NbCo2 in Fd-3m, Sc substituting for Nb, 1 in 8 by AM05 (remark: doubtful) -> cell spin magnetic moment 2.85 μ_B, largest local magnetic moment (spin contribution) 0.188 μ_B
Al₃GaIn₂P₆ in Pm, No. 6, indium-site germanium (Ge_In) (site 2 of 2), on 1 of 4 sublattice sites by mBEEF (remark: doubtful) -> cell spin magnetic moment 0.109 μ_B, largest local magnetic moment (spin contribution) 0.020 μ_B
Rb₂S₄Zn₃ in Ibam, No. 72, neutral zinc monovacancy (V_Zn) (site 1 of 2), simulation box of 36 atoms by TASK -> cell spin magnetic moment 2 μ_B, largest local magnetic moment (spin contribution) 0.273 μ_B
Mg₄S₅Se₃Zn₄ in P3m1, No. 156, neutral zinc monovacancy (V_Zn) (site 1 of 4), simulation box of 48 atoms by r2SCAN meta-GGA -> cell spin magnetic moment 1.996 μ_B, largest local magnetic moment (spin contribution) 0.306 μ_B
pinchite (Cl₂Hg₅O₄), oxygen-site nitrogen (N_O), on 1 of 16 sublattice sites by r2SCAN meta-GGA -> cell spin magnetic moment 1 μ_B, largest local magnetic moment (spin contribution) 0.752 μ_B
Li₆O₆U in R-3m, No. 166, oxygen-site chlorine (Cl_O), on 1 of 24 sublattice sites by rVV10+U -> cell spin magnetic moment 1 μ_B, largest local magnetic moment (spin contribution) 0.840 μ_B
AlMnS₇Y₃ in P6₃, No. 173, sulfur-site phosphorus (P_S) (site 3 of 3), on 1 of 14 sublattice sites by DFT-LDA (remark: not the ground state; doubtful: the moment doesn't fit the electron count, so bands are partly filled on this k-mesh) -> cell spin magnetic moment 8.5 μ_B, largest local magnetic moment (spin contribution) 3.834 μ_B
OII-HfO₂, hafnium-site sodium (Na_Hf), on 1 of 8 sublattice sites by r2SCAN meta-GGA -> cell spin magnetic moment 3 μ_B, largest local magnetic moment (spin contribution) 0.697 μ_B
B₆Co₄O₁₃ in I-43m, No. 217, oxygen-site nitrogen (N_O) (4-fold site), on 1 of 26 sublattice sites by r2SCAN meta-GGA (remark: not the ground state; doubtful: the run may have ended in a false, metastable or unconverged electronic or spin state) -> cell spin magnetic moment 25 μ_B, largest local magnetic moment (spin contribution) 2.643 μ_B
Al₃Ga₄InN₈ in Pm, No. 6, neutral gallium monovacancy (V_Ga) (site 4 of 4), simulation box of 64 atoms by r2SCAN meta-GGA -> cell spin magnetic moment 3 μ_B, largest local magnetic moment (spin contribution) 0.639 μ_B
Ba₂BiO₆Ta in C2/m, No. 12, bismuth-site vanadium, on 1 of 4 sublattice sites by DFT (PBEsol) -> cell spin magnetic moment 2 μ_B, largest local magnetic moment (spin contribution) 1.505 μ_B
F₆Li₂MgMn in R3, No. 146, neutral manganese on the magnesium site (Mn_Mg), simulation box of 40 atoms by r²SCAN+rVV10 -> cell spin magnetic moment 25 μ_B, largest local magnetic moment (spin contribution) 4.383 μ_B
Ba₃Hf₂O₉V in P-3m1, No. 164, neutral copper at an interstitial site (Cuᵢ), simulation box of 30 atoms by HISS -> cell spin magnetic moment 3 μ_B, largest local magnetic moment (spin contribution) 1.635 μ_B
tetragonal antiperovskite ClHLi₂O, neutral hydrogen monovacancy (V_H), simulation box of 40 atoms by mTASK -> cell spin magnetic moment 0.999 μ_B, largest local magnetic moment (spin contribution) 0.766 μ_B
Ba2AuInO4 in P4/mmm, Co substituting for Au, 1 in 4 by HLE17 -> cell spin magnetic moment 2 μ_B, largest local magnetic moment (spin contribution) 1.876 μ_B
CaF₂ in Pnma, No. 62, calcium-site tungsten (W_Ca), on 1 of 8 sublattice sites by LDA+U -> cell spin magnetic moment 4 μ_B, largest local magnetic moment (spin contribution) 2.966 μ_B
Ba4Bi2O in P21/m, neutral H interstitial, 28-atom cell by DFT (PBEsol) (remark: doubtful) -> cell spin magnetic moment 0.121 μ_B, largest local magnetic moment (spin contribution) 0.023 μ_B
Ga₂I₆Sn in R3, No. 146, tin-site indium (In_Sn), on 1 of 4 sublattice sites by r²SCAN+rVV10 -> cell spin magnetic moment 1 μ_B, largest local magnetic moment (spin contribution) 0.332 μ_B
Ga₆SSe₅ in P3m1, No. 156, gallium-site mercury (Hg_Ga) (site 4 of 6), on 1 of 24 sublattice sites by r2SCAN meta-GGA (remark: doubtful) -> cell spin magnetic moment 0.001 μ_B, largest local magnetic moment (spin contribution) 0.000 μ_B
CuMoO₄-III, copper-site zinc (Zn_Cu), on 1 of 4 sublattice sites by GAM (remark: not the ground state) -> cell spin magnetic moment 3 μ_B, largest local magnetic moment (spin contribution) 0.551 μ_B
CaIn₂O₄ in Cmcm, No. 63, oxygen-site nitrogen (N_O) (next to 2 Ca and 3 In), on 1 of 16 sublattice sites by r²SCAN+D3(BJ)-ATM -> cell spin magnetic moment 1 μ_B, largest local magnetic moment (spin contribution) 0.688 μ_B
O₂Pu₂S in P-3m1, No. 164, neutral sulfur monovacancy (V_S), simulation box of 30 atoms by DFT (PBEsol) -> cell spin magnetic moment 62 μ_B, largest local magnetic moment (spin contribution) 4.232 μ_B
AsGa₄P₃ in P222₁, No. 17, arsenic-site germanium (Ge_As), on 1 of 4 sublattice sites by DFT-LDA (remark: doubtful) -> cell spin magnetic moment 0.000 μ_B, largest local magnetic moment (spin contribution) 0.000 μ_B
AlB₂BiO₆ in C2, No. 5, oxygen-site fluorine (F_O) (site 2 of 3), on 1 of 24 sublattice sites by r2SCAN meta-GGA (remark: doubtful: it relaxed to a cell whose proportions differ from the given one's by over 8%) -> cell spin magnetic moment 1 μ_B, largest local magnetic moment (spin contribution) 0.162 μ_B
AgCsMgS₂ in Cmme, No. 67, neutral magnesium on the silver site (Mg_Ag), simulation box of 30 atoms by r²SCAN+D3(BJ) -> cell spin magnetic moment 1 μ_B, largest local magnetic moment (spin contribution) 0.146 μ_B
Br₂Cl₂MgRb₂ in I4/mmm, No. 139, neutral magnesium monovacancy (V_Mg), simulation box of 35 atoms by DFT (PBEsol) -> cell spin magnetic moment 2 μ_B, largest local magnetic moment (spin contribution) 0.263 μ_B
BrLi₁₀N₃ in P-6m2, No. 187, neutral lithium monovacancy (V_Li) (12-fold site), simulation box of 28 atoms by TASK -> cell spin magnetic moment 1 μ_B, largest local magnetic moment (spin contribution) 0.376 μ_B
galena (PbS), sulfur-site antimony (Sb_S), 12.5% Sb-doped by r²SCAN+rVV10 (remark: doubtful) -> cell spin magnetic moment 0.184 μ_B, largest local magnetic moment (spin contribution) 0.052 μ_B
Al₆C₃N₂ in R-3m, No. 166, aluminum-site tin (Sn_Al) (next to 1 C and 3 N), on 1 of 24 sublattice sites by r2SCAN meta-GGA (remark: doubtful) -> cell spin magnetic moment 0.125 μ_B, largest local magnetic moment (spin contribution) 0.002 μ_B
sapphire (Al₂O₃), aluminum-site iron (Fe_Al), on 1 of 16 sublattice sites by vdW-DF2 -> cell spin magnetic moment 5 μ_B, largest local magnetic moment (spin contribution) 4.040 μ_B
B₂Ga₂O₇Sr in R32, No. 155, boron-site germanium (Ge_B), on 1 of 8 sublattice sites by DFT-LDA -> cell spin magnetic moment 1 μ_B, largest local magnetic moment (spin contribution) 0.528 μ_B
Cu₃O₈P₂ in R3, No. 146, phosphorus-site arsenic (As_P) (site 1 of 2), on 1 of 4 sublattice sites by DFT (PBEsol) (remark: not the ground state) -> cell spin magnetic moment 6 μ_B, largest local magnetic moment (spin contribution) 0.622 μ_B